Task: estimate the r2SCAN+rVV10 result for Pb3Po2I2 (C2/m).
Answer: formation energy from the elements -0.5 eV/atom

Q: What does r2SCAN+U give for Ce1 Cr1 F5 (No. 15)?
A: The m*_DOS (electrons) is 12 mₑ, the Nc at 300 K is 1.1e+21 cm⁻³, the CB1–CB2 separation within the CBM spin channel is 0.00 eV, the separation between the spin-up and spin-down conduction band minima is 0.89 eV, the hole effective mass mh* is 16 mₑ and the density of states effective mass of holes is 12 mₑ.

Q: What does DFT (r2SCAN) give for Al2 B2 Co1 Fe2 (No. 65)?
A: The electric field gradient Vzz at Fe is 0.65 ×10²¹ V/m², the EFG asymmetry parameter η at the Fe site is 0.84, the electric field gradient Vzz at Co is 1.33 ×10²¹ V/m², the EFG asymmetry parameter η at the Co site is 0.48, the Co quadrupolar coupling magnitude is 13.5 MHz and the highest nuclear quadrupole resonance frequency of cobalt is 2.82 MHz.

Q: What does DFT (r2SCAN) give for Zr6TaIn5 (Cmmm)?
A: The unscreened plasma energy of the conduction electrons is 2.58 eV, the smallest eigenvalue of the unscreened plasma frequency tensor is 2.20 eV, the position of the lowest plasmon resonance is 14.54 eV, the αs (opaque sample) is 44 %, the visible transmittance T_vis at a film thickness of 10 nm is 22 % and the energy width ΔE of the hyperbolic window is 0.00 eV.

Q: What does DFT (r2SCAN) give for Co1 Ni2 Pt9 (No. 123)?
A: The N(EF) including spin-orbit coupling is 1.24 per eV per atom and the E_coh (SOC) is 5.10 eV/atom.

Task: estimate the DFT (r2SCAN) result for Cu2 La1 N1 Sn1 (No. 63).
Answer: real part ε1 of the complex permittivity for 633 nm light 5.5 and imaginary part of the dielectric function at 633 nm 14

Task: estimate the r2SCAN+U result for Ce1 O5 Pu1 (No. 15).
Answer: plutonium site moment 1.81 μB

Q: What does DFT (r2SCAN) give for Ga2 Rh4 Y1 Zn1 (No. 123)?
A: The Rh–Ga nearest-neighbor distance is 2.61 Å, the Rh–Zn nearest-neighbor distance is 2.61 Å and the Y–Rh nearest-neighbor distance is 2.76 Å.

Q: What does DFT (r2SCAN) give for Li2NbF6 (P-31m)?
A: The shear modulus is 31.7 GPa, the elastic modulus (E) is 81.6 GPa, the ν is 0.29, the mass per unit volume is 3.79 g/cm^3, the hydrostatic bulk modulus is 63.7 GPa and the elastic anisotropy index Aᵁ is 1.4.

Task: estimate the hybrid DFT (HSE06) result for SnTe (Cmcm).
Answer: calculated minimum vertical gap between the valence and conduction bands 0.86 eV, calculated band gap with SOC 0.11 eV and calculated smallest same-k valence-to-conduction gap with SOC 0.68 eV
Measurements on SnTe (NaCl type, Fm-3m) find a band gap of 0.18 eV (300 K). Measurements on SnTe (phase not stated) find a band gap of 0.3 eV (4 K, approximate).

Q: What does DFT (r2SCAN) give for Ba2Pt2Au (Immm)?
A: The worst-axis ρ0λ is 65.2 ×10⁻¹⁶ Ω m².

Q: What does DFT (r2SCAN) give for Ge4 La2 Pt3 Ru1 (No. 115)?
A: The electronic DOS at the Fermi energy is 0.36 per eV per atom.